DFT results

r²SCAN+rVV10 predicts that C10H16N4O9Pb [P-1] has a V/N of 9.3 A^3/atom.